First-principles data

Within MACE-MPA-0 (machine-learned potential), Ti2Pd2Ag [P4/mbm] (remark: without LO-TO splitting) is found to have a highest optical phonon frequency at Γ of 252 cm^-1.
A (112̄0) slab of KCuTe [#194] (6.6 Å film) was studied in DFT-LDA (remark: doubtful: it includes the strain energy of another functional's geometry), where its surface energy equals 0.52 J/m^2.
A (100) slab of Ti₂CoIn [#12] (6.2 Å film) was studied in DFT-LDA (remark: doubtful: it includes the strain energy of another functional's geometry), where its surface energy equals 1.90 J/m^2.
Within r²SCAN, the neutral Si_{Rh} defect in Y₂Rh₃Si [#166] (24-atom cell) is found to have an avg. 1NN radial relaxation around the defect (+ outward, − inward) of -0.005 Å and a largest displacement of a host atom of 0.150 Å.